Calculated properties

Calculations on polar orthorhombic (Pca21) Hf0.5Zr0.5O2 with Lu on 3.12% of the cation sites and Ta on 3.12% of the cation sites (stress-free, one quasi-random Hf15Zr15LuTaO64 cell, uniform polarization reversal with the polar and spacer layers swapping roles) with r2SCAN meta-GGA (remark: the same calculation in r2SCAN+rVV10 missed its lab check; another path to the same state is lower; real films switch at far lower fields) yield a forward-switching intrinsic Ec, from the steepest gradient of the energy–polarization path of 12.2 MV/cm and an ideal coercive field from the steepest point of the switching energy profile, backward of 12.9 MV/cm. Calculations on cation–anion codoped Pca2₁ Hf₀.₅Zr₀.₅O₂ (Gd on 3.12% of cation sites, F on 1.56% of anion sites) (zero stress, single Zr₁₆Hf₁₅GdO₆₃F SQS cell, homogeneous polarization switching with polar and spacer layers interchanged) with r2SCAN meta-GGA (remark: the same calculation in r2SCAN+rVV10 missed its lab check; another path to the same state is lower; real films switch at far lower fields) yield a forward-switching intrinsic Ec, from the steepest gradient of the energy–polarization path of 13.0 MV/cm and an ideal coercive field from the steepest point of the switching energy profile, backward of 11.0 MV/cm. Calculations on ZrO₂ (polar orthorhombic Pca2₁) doped with Mg on 3.12% of the cation sublattice and charge-balanced by vacancies on 1.56% of O sites (biaxially strained (-2%) (111) film, single Zr₃₁MgO₆₃ SQS, coherent polarization reversal by exchange of the polar and nonpolar spacer layers) with r2SCAN meta-GGA (remark: the same calculation in r2SCAN+rVV10 missed its lab check; real films switch at far lower fields) yield a forward-switching intrinsic Ec, from the steepest gradient of the energy–polarization path of 6.9 MV/cm and an ideal coercive field from the steepest point of the switching energy profile, backward of 3.7 MV/cm. Calculations on Te-doped polar orthorhombic ZrO₂ (Pca2₁) with Te on 6.25% of cation sites (stress-free, single Zr₃₀Te₂O₆₄ special quasirandom structure, collective polarization reversal through the nonpolar tetragonal intermediate) with r2SCAN meta-GGA (remark: the same calculation in r2SCAN+rVV10 missed its lab check; real films switch at far lower fields) yield a forward-switching intrinsic Ec, from the steepest gradient of the energy–polarization path of 16.3 MV/cm and an ideal coercive field from the steepest point of the switching energy profile, backward of 17.2 MV/cm. Calculations on polar orthorhombic (Pca21) ZrO2 with Ge on 3.12% of the cation sites and uncompensated vacancies on 1.56% of the O sites (stress-free, one quasi-random Zr31GeO63 cell, uniform polarization reversal with the polar and spacer layers swapping roles) with r2SCAN+rVV10 (remark: this method missed its lab check; real films switch at far lower fields) yield a forward-switching intrinsic Ec, from the steepest gradient of the energy–polarization path of 10.6 MV/cm and an ideal coercive field from the steepest point of the switching energy profile, backward of 7.6 MV/cm. With DFT (PBEsol), we obtain for Ca-Hf co-doped wurtzite AlN with 25% Ca and 25% Hf on the cation sites (zero external stress, single Al₂₄Ca₁₂Hf₁₂N₄₈ SQS cell, concerted ferroelectric switching via layered hexagonal geometry) (remark: the same calculation in r2SCAN+rVV10 missed its lab check; real films switch at far lower fields) a forward-switching intrinsic Ec, from the steepest gradient of the energy–polarization path of 9.4 MV/cm and an ideal coercive field from the steepest point of the switching energy profile, backward of 9.0 MV/cm. With r2SCAN meta-GGA, we obtain for Hf₀.₅Zr₀.₅O₂ (polar orthorhombic Pca2₁) doped with Ga on 6.25% of the cation sublattice and charge-balanced by vacancies on 1.56% of O sites (biaxially strained (-3%) (001) film, single Hf₁₅Zr₁₅Ga₂O₆₃ SQS, coherent polarization reversal by exchange of the polar and nonpolar spacer layers) (remark: the same calculation in r2SCAN+rVV10 missed its lab check; real films switch at far lower fields) a forward-switching intrinsic Ec, from the steepest gradient of the energy–polarization path of 9.4 MV/cm and an ideal coercive field from the steepest point of the switching energy profile, backward of 7.4 MV/cm. Calculations on wurtzite GaN with In on 33.3% of the cation sites ((0001) film at +3% biaxial strain, one quasi-random Ga32In16N48 cell, uniform polarization reversal through the layered hexagonal structure) with DFT (PBEsol) (remark: the same calculation in r2SCAN+rVV10 missed its lab check; real films switch at far lower fields) yield a forward-switching intrinsic Ec, from the steepest gradient of the energy–polarization path of 29.0 MV/cm and an ideal coercive field from the steepest point of the switching energy profile, backward of 29.2 MV/cm. With DFT (PBEsol), we obtain for Hf₀.₅Zr₀.₅O₂ (polar orthorhombic Pca2₁) doped with Sc on 6.25% of the cation sublattice and charge-balanced by vacancies on 1.56% of O sites (biaxially strained (+1%) (001) film, single Hf₁₅Zr₁₅Sc₂O₆₃ SQS, coherent polarization reversal, O-crossing path through Pbcm (cation planes traversed)) (remark: the same calculation in r2SCAN+rVV10 missed its lab check; real films switch at far lower fields) a forward-switching intrinsic Ec, from the steepest gradient of the energy–polarization path of 16.9 MV/cm and an ideal coercive field from the steepest point of the switching energy profile, backward of 16.6 MV/cm. Calculations on wurtzite-type Al₀.₇₅Sc₀.₂₅N with lanthanum substituted on 16.7% of the cation sites ((0001) film, +3% biaxial strain, Al₂₈Sc₁₂La₈N₄₈ SQS cell, homogeneous polarization switching via the h-BN-like structure) with r2SCAN meta-GGA (remark: the same calculation in r2SCAN+rVV10 missed its lab check; real films switch at far lower fields) yield a forward-switching intrinsic Ec, from the steepest gradient of the energy–polarization path of 20.2 MV/cm and an ideal coercive field from the steepest point of the switching energy profile, backward of 20.4 MV/cm. Calculations on ZrO₂ (polar orthorhombic Pca2₁) doped with Al on 6.25% of the cation sublattice and charge-balanced by vacancies on 1.56% of O sites (biaxially strained (-2%) (001) film, single Zr₃₀Al₂O₆₃ SQS, coherent polarization reversal, O-crossing path through Pbcm (cation planes traversed)) with r2SCAN meta-GGA (remark: the same calculation in r2SCAN+rVV10 missed its lab check; real films switch at far lower fields) yield a forward-switching intrinsic Ec, from the steepest gradient of the energy–polarization path of 16.0 MV/cm and an ideal coercive field from the steepest point of the switching energy profile, backward of 12.4 MV/cm. Calculations on Pca21-phase HfO₂ doped with 3.12% Al and 3.12% Sc (cation-site basis) and containing 1.56% compensating O vacancies (O-site basis) (stress-free, single Hf₃₀AlScO₆₃ special quasirandom structure, collective polarization reversal through the nonpolar tetragonal intermediate) with DFT-LDA (remark: the same calculation in r2SCAN+rVV10 missed its lab check; real films switch at far lower fields) yield a forward-switching intrinsic Ec, from the steepest gradient of the energy–polarization path of 15.1 MV/cm and an ideal coercive field from the steepest point of the switching energy profile, backward of 11.8 MV/cm. Calculations on polar orthorhombic (Pca21) HfO2 with Si on 6.25% of the cation sites ((001) film at 0% biaxial strain, one quasi-random Hf30Si2O64 cell, uniform polarization reversal with oxygen crossing the cation planes, through Pbcm) with r2SCAN+rVV10 (remark: this method missed its lab check; real films switch at far lower fields) yield a forward-switching intrinsic Ec, from the steepest gradient of the energy–polarization path of 20.1 MV/cm and an ideal coercive field from the steepest point of the switching energy profile, backward of 20.2 MV/cm. Calculations on polar Pca2₁ orthorhombic Hf₀.₅Zr₀.₅O₂ (biaxially strained (-2%) (001) film, single Hf₁₆Zr₁₆O₆₄ SQS, coherent polarization reversal, O-crossing path through Pbcm (cation planes traversed)) with DFT (PBEsol) (remark: the same calculation in r2SCAN+rVV10 missed its lab check; real films switch at far lower fields) yield a forward-switching intrinsic Ec, from the steepest gradient of the energy–polarization path of 16.5 MV/cm and an ideal coercive field from the steepest point of the switching energy profile, backward of 16.5 MV/cm. Calculations on wurtzite-type AlN with scandium substituted on 29.2% of the cation sites (zero external stress, single Al₃₄Sc₁₄N₄₈ SQS cell, concerted ferroelectric switching via layered hexagonal geometry) with r2SCAN+rVV10 (remark: this method missed its lab check; real films switch at far lower fields) yield a forward-switching intrinsic Ec, from the steepest gradient of the energy–polarization path of 15.3 MV/cm and an ideal coercive field from the steepest point of the switching energy profile, backward of 15.1 MV/cm. With DFT-LDA, we obtain for wurtzite-type Al₀.₆₇Sc₀.₃₃N with lutetium substituted on 4.17% of the cation sites (zero external stress, single Al₃₀Sc₁₆Lu₂N₄₈ SQS cell, concerted ferroelectric switching via layered hexagonal geometry) (remark: the same calculation in r2SCAN+rVV10 missed its lab check; real films switch at far lower fields) a forward-switching intrinsic Ec, from the steepest gradient of the energy–polarization path of 7.5 MV/cm and an ideal coercive field from the steepest point of the switching energy profile, backward of 7.8 MV/cm.